Simulation summary

AgInBi (space group Imm2) (uniaxial strain ε = -1% along [010]) was studied in r²SCAN+rVV10, where its DOS near EF (about ±0.2 eV) equals 0.421 states/eV per atom and its average vF equals 9.729 10⁵ m/s.

Within DFT-PBE, RuWCN (space group P-6m2) is found to have a DOS near EF (about ±0.2 eV) of 0.659 states/eV per atom.

Co2FeIn (space group Fm-3m) (in the Co2FeAl lattice) was studied in WC (remark: doubtful), where its DOS near EF (about ±0.2 eV) equals 0.334 states/eV per atom and its spin polarization near EF equals 16.57 %.

Within RPBE, Ru2Ir (space group P-3m1) is found to have a DOS near EF (about ±0.2 eV) of 0.973 states/eV per atom and an average vF of 5.809 10⁵ m/s.

CuSnO2 (space group P4mm) was studied in SCAN, where its DOS near EF (about ±0.2 eV) equals 0.399 states/eV per atom and its average vF equals 3.629 10⁵ m/s.

TaNi3 (space group Pmmn) (-1.2% uniaxial strain along [001]) was studied in DFT-PBEsol, where its DOS near EF (about ±0.2 eV) equals 0.611 states/eV per atom, its energy difference ΔE with respect to the unstrained lattice equals 1.613 meV per atom and its uniaxial stress (+ tensile, − compressive) equals -3.493 GPa.

CrVS4 (space group P-6m2) (+1.5% biaxial strain parallel to (0001)) was studied in PBE+D3(BJ), where its DOS near EF (about ±0.2 eV) equals 0.344 states/eV per atom, its spin polarization near EF equals -31.68 %, its largest local magnetic moment (spin contribution) equals 0.632 μ_B, its energy difference ΔE with respect to the unstrained lattice equals 4.618 meV per atom and its mean in-plane stress (negative in compression) equals 3.352 GPa.

BiVC2 (space group P3m1) was studied in PBE+D3(BJ), where its DOS near EF (about ±0.2 eV) equals 0.492 states/eV per atom.

Within DFT-PBEsol, CoNiCu2 (space group P4mm) (-3.6% biaxial strain parallel to (001)) is found to have a DOS near EF (about ±0.2 eV) of 0.731 states/eV per atom, an average vF of 3.538 10⁵ m/s, a spin polarization near EF of -44.11 % and a largest local magnetic moment (spin contribution) of 1.522 μ_B.

Within DFT-PBE, AuCdIn8 (space group C222) is found to have a DOS near EF (about ±0.2 eV) of 0.446 states/eV per atom.

Within rev-vdW-DF2, ordered PdGe0.5Si0.5 (space group P21) (+1.6% biaxial strain parallel to (001)) is found to have a DOS near EF (about ±0.2 eV) of 0.311 states/eV per atom.

Within DFT-PBEsol, CoNi2Al3 (space group P4/mmm) (under +6.75% shear between [100] and [001]) is found to have a DOS near EF (about ±0.2 eV) of 0.486 states/eV per atom, an energy difference ΔE with respect to the unstrained lattice of 22.68 meV per atom and a shear component of the stress tensor of 9.203 GPa.

ZrW3TiC5 (space group R3m) (+2.4% biaxial strain in the (0001) plane, other dimensions held) was studied in DFT-PBEsol, where its DOS near EF (about ±0.2 eV) equals 0.423 states/eV per atom and its mean in-plane stress (negative in compression) equals 15.94 GPa.

LuCoGa5 (space group P4/mmm) (uniaxial strain ε = -3% along [001]) was studied in DFT (LDA), where its DOS near EF (about ±0.2 eV) equals 0.274 states/eV per atom, its energy difference ΔE with respect to the unstrained lattice equals 7.866 meV per atom and its uniaxial stress (+ tensile, − compressive) equals -5.358 GPa.

TaNbMoP3 (space group R3) (+0.8% biaxial strain in the (10-10) plane) was studied in DFT-PBEsol, where its DOS near EF (about ±0.2 eV) equals 0.432 states/eV per atom, its energy difference ΔE with respect to the unstrained lattice equals 2.340 meV per atom and its mean in-plane stress (negative in compression) equals 3.362 GPa.

Au (space group C2/m) was studied in TPSS, where its DOS near EF (about ±0.2 eV) equals 0.284 states/eV per atom and its average vF equals 13.82 10⁵ m/s.